Simulation summary

* β-Si3N4 [P63/m], interstitial N, charge -2, spin 1/2, about C1 symmetry, nucleus: Si with 5 N at 1.77 to 1.86 Å, 1.79 Å from the atom with the most spin: DD-PBE0 on HSE06 geometries (remark: this charge is never the stable one; the isotropic part lacks core polarization) ²⁹Si isotropic hyperfine coupling constant 42.4 MHz, axial spin-dipolar term b of the ²⁹Si A-tensor (A∥ = a_iso + 2b) -3.44 MHz
* the gas-phase dissociative ionization e⁻ + HfCl4(py) → HfCl4 + pyridine⁺ + 2 e⁻, py: pyridine: B2GP-PLYP-D3(BJ)//ωB97X-D3(BJ) (remark: not checked against measurements) thermochemical threshold at 0 K 10.24 eV
* AlH(N(CH3)2)2 adsorbed on Al-terminated Al3Ti(110): rev-vdW-DF2 nearest-neighbour distance from adsorbate Al to surface Al 2.61 Å, smallest bond length between Al of the adsorbate and Ti of the surface 2.68 Å, smallest bond length between N of the adsorbate and Al of the surface 2.10 Å, smallest bond length between H of the adsorbate and Al of the surface 1.77 Å, max. Al-N bond length (adsorbate) 1.97 Å, internal C-N bond length of the adsorbate 1.48 Å
* O-site F in amorphous In-Ga mixed oxide ([In]:[Ga] = 1:1), O site originally coordinated by three Ga (1.89, 1.92, 2.20 Å) and one In (2.16 Å), E_F at the CBM, relative to ½F2 and ½O2: HSE06 (remark: a learned potential made the glass; not checked against measurements; one site in one model) E^f (q = +1) -0.90 eV
* dissociative attachment process e + SiHCl3 → Cl⁻ + SiHCl2 in the gas phase: r2SCAN-D4//ωB97X-D3(BJ) (remark: not checked against measurements) thermochemical threshold at 0 K 1.03 eV
* surface reaction HCOOH_ads → COOH_ads + H_ads on Mo(110) with 6.2 × 10¹⁴ cm⁻² of preadsorbed O, cell cross-section 1.12 nm^2: rev-vdW-DF2 (remark: the barrier may be too high, as the path starts above the reactants' lowest state; the layer rearranges into a higher form than its reference, and a lower one may exist) C-H separation at the saddle point for the dissociating bond 1.42 Å, magnitude of the imaginary vibrational wavenumber at the saddle point, slab kept rigid 498 cm-1, total net Bader charge of the adsorbed species in the TS geometry -0.86 e, E_ZPE(TS) − E_ZPE(IS) -0.13 eV
* loss of a C atom from CH3C* to the Al/Sc-terminated Al3Sc(111) surface, leaving CH3* + C*: r2SCAN+rVV10//rev-vdW-DF2 (remark: the same calculation in rev-vdW-DF2 missed its lab check) activation barrier relative to the adsorbed reactant 1.70 eV
* amorphous InGaZnO_x (In/Ga/Zn molar ratio 1/3/2), O atom (neighbours Ga at 1.82 Å (which has 4 O), Ga at 1.83 Å (4 O), Zn at 1.97 Å (4 O)), undefected host, quenched structure no. 5: r²SCAN (remark: not checked against measurements; a learned potential made the glass) initial-state O 1s core-level binding energy shift relative to the O average in the defect-free film 0.10 eV
* ring opening of cyclic C6* to a C6* chain on the Al-terminated Al3Ta(110) surface, chain-C6: a chain of bare carbon atoms, ring-C6: a ring of bare carbon atoms: harmonic transition-state theory on optB88-vdW//rev-vdW-DF2 (remark: the same calculation in rev-vdW-DF2 missed its lab check on barriers; the surface itself rearranges) log₁₀ of the forward rate constant k_f (s⁻¹) at 200 °C 4.7, log₁₀ of the forward rate constant k_f (s⁻¹) at 300 °C 6.3, log₁₀ of the forward rate constant k_f (s⁻¹) at 400 °C 7.5, log10(k_rev/s⁻¹) at 300 °C -1.6
* electron-induced dipolar dissociation of gaseous SiH3(OAc) into SiH3⁺ and OAc⁻: CCSD(T)//ωB97X-D3(BJ) (remark: not checked against measurements) thermochemical threshold at 0 K 9.76 eV
* initially bare wurtzite ZnO(10-10), after adsorbing 0.7 HCl per nm², reaction HCl(g) → HCl(surface, split or whole), 1.34 nm² cell: r2SCAN+rVV10 (remark: not checked against measurements) coverage-averaged reaction energy, 0 → this coverage -2.21 eV
* H_i in a-In-Ga-Zn-O (In:Ga:Zn = 10:1:1), sample #4 (177 atoms), Fermi level at the CBM, relative to ½H2: HSE06 (remark: a learned potential made the glass; the activation energy is too high, to judge by measurements) formation energy of the most stable site plus percolation barrier for migration, charge +1 -0.13 eV
* H_i in a-In-Ga-Zn-O (In:Ga:Zn = 2:1:2), mean value over the sites: HSE06 (relaxed in HSE06) (remark: a learned potential made the glass; not checked against measurements; the RPA puts such levels lower in energy) E_CBM − ε(+1/-1) (hydride only for q = -1) -1.02 eV
* dried amorphous SiO2, with strained, exposed Si and 1.4 free OH per nm², reaction O-H* + RuO4 → O-RuO3(OH)*, 1.45 nm² cell, gas at 10 Pa: transition-state theory on optB88-vdW//r2SCAN+rVV10 (remark: r2SCAN+rVV10 missed its lab check on sticking probabilities; one patch of a glass that a learned potential made; the slab has a lower form; with estimated vibrations) log10 of the forward rate constant from the adsorbed state (s⁻¹) at 250 °C -0.4
* BHCl on Cu(111): rev-vdW-DF2 smallest bond length between B of the adsorbate and Cu of the surface 2.06 Å, smallest bond length between H of the adsorbate and Cu of the surface 1.72 Å, internal B-H bond length of the adsorbate 1.28 Å, internal B-Cl bond length of the adsorbate 1.77 Å
* H-terminated Si(001)-(2×1) except at the reaction site, reaction GeH2* → Ge* + H2(g) (elimination from an adsorbed fragment; the group's H leaves with one of its own H atoms) bridging neighbouring atoms of two dimers in one row (Si and Si), periodic surface cell, 2.36 nm²: r2SCAN+rVV10 (remark: not checked against measurements) energy of reaction to the separated products 0.67 eV, energy change of reaction up to the adsorbed products 0.65 eV, desorption energy of the gas-phase product 0.02 eV